Sr2GaSbO6 [I4/m] was studied in r²SCAN, where its static permittivity equals 17.5. In experiments on Sr2GaSbO6 (tetragonal), the static permittivity is 12.7 (at 1 MHz). monoclinic MgNiF5 [C2/c] was studied in r2SCAN+U and HSE06, where its static permittivity equals 7.5. monoclinic C8H16Au2N8Zn [C2/m] was studied in r2SCAN and r2SCAN+rVV10, where its static permittivity equals 5.5. CuSeO3 [P-1] was studied in r2SCAN and HSE06, where its static permittivity equals 6.5. orthorhombic MgInCrS4 [Imma] was studied in r2SCAN and PBEsol+U, where its static permittivity equals 11.6. trigonal Li2BaMg(PO4)2 [P-3] was studied in r²SCAN, where its static permittivity equals 8.4. Within r²SCAN, LiAlSi4O10 petalite is found to have a static permittivity of 4.3. tetragonal La5AgS8 [I-4] was studied in r²SCAN, where its static permittivity equals 28.2. high-temperature La2WO6 was studied in r²SCAN, where its static permittivity equals 21.6. Within r²SCAN, monoclinic Ba2YAg5S6 [C2/m] is found to have a static permittivity of 14.4. MgHfWO6 [P42nm] was studied in r²SCAN, where its static permittivity equals 28.1. tetragonal HfZr2Ni4Bi4 [I-42m] was studied in r²SCAN, where its static permittivity equals 24.5.